First-principles data

r2SCAN+rVV10 predicts that PbY5Te4 in I4/m has a principal component of the electric field gradient at the lead site of 7.11 ×10²¹ V/m², a η of the EFG at Pb of 0.00, a principal component of the electric field gradient at the tellurium site of 1.67 ×10²¹ V/m² and a η of the EFG at Te of 0.06.